The (001) surface of GeSiO4 (P2/c) (7.0 Å film) was studied in vdW-DF-C09 (remark: doubtful: it includes the strain energy of another functional's geometry), where its surface energy equals 2.11 J/m².
Within rev-vdW-DF2, the orthorhombic ZnAs(001) surface (thickness t = 7.6 Å) (remark: doubtful: it includes the strain energy of another functional's geometry) is found to have a surface energy of 0.57 J/m².